## low-density a-InGaZnO4 model with ρ = 4.75 g·cm⁻³, O atom (bonded to 1 Ga and 2 Zn; 3.65 Å from the defect) at interstitial H (charge -1; as a hydroxyl; nearest metals Ga at 2.6 Å, In at 2.9 Å, In at 3.0 Å, Ga at 3.8 Å and Zn at 3.8 Å)
LAK on r2SCAN geometries results
remark: such values missed their lab check; a learned potential made the glass; metals trap two of the electrons, and in HSE06 such forms are almost never as stable as charge +1
oxygen-17 quadrupolar coupling C_Q: 4.41 MHz